Simulation summary

[PBEsol] N2 O3 Zr8 [C2/m], hafnium substitutional on zirconium (next to 1 N and 3 O), 1 out of 16: DOS near E_F (about ±0.4 eV) = 0.461 states/eV per atom
[r²SCAN] nickel silicide Ni2Si3 [P63/mmc], platinum substitutional on nickel, 1 out of 12: energy of substitution = -0.29 eV
[r²SCAN] vanadium boride V3B2 [P4/mbm], (101)-oriented surface, 9.2 Å slab: theoretical VBM–CBM gap = 0.00 eV [observed: bulk V3B2 (P4/mbm): band gap = 0 eV (metallic, no gap)]
[PBEsol] W-Pd-Pt compound WPd2Pt6 [Immm]: DOS near E_F (about ±0.4 eV) = 0.861 states/eV per atom, ΔE_mix vs. I4/mmm WPt8 and I4/mmm WPd8 = -10.83 meV atom⁻¹
[r2SCAN+rVV10] ilmenite-type MgGeO3 [R-3], Mo substituting for Mg, 1 in 8: energy of substitution = 6.23 eV
[PBEsol] Cu2ZnGeTe4 [I-42m], Zr substituting for Zn, 1 in 4 (remark: doubtful): total magnetization of the cell = 0.485 Bohr magnetons, maximum local spin moment = 0.166 Bohr magnetons
[HSE06] Y-Au compound Y2Au [Pnma], (010)-oriented surface, 14.7 Å slab (remark: doubtful: it includes the strain energy of another functional's geometry): surface energy σ = 1.19 J/m²
[HSE06] Pb3 S4 Se1 Sn2 [C2]: theoretical HOMO-LUMO energy gap ΔE_HL = 0.265 eV